Calculated properties

We ran DFT (r2SCAN) on LaMgO6SrTa(110) surface [P21] (remark: may be polar) and found that its surface energy σ is 1.5 J/m^2.

We ran DFT (r2SCAN) on AlCoLaO6Y(010) surface [P21] (spin-unpolarized) (remark: may be polar) and found that its surface energy σ is 1.7 J/m^2.